Compound	Case	Method	Ga-N Wiberg bond order (bond to the leaving group)	Intrinsic atomic orbital charge on the central Ga [e]	Intrinsic atomic orbital charge on the leaving N [e]
the second transition state in the aqueous cleavage of the Ga-N bond of Ga(NH2)2(NH3)-NHGa(NH2)2(NH3) (a cluster model of GaN) by HF	3 further explicit waters, etchant at 1 mol/L, a path on which the metal first binds the new group; at this point: Ga-N breaks	ωB97M-V/SMD//B3LYP-D4	0.11	1.25	-1.00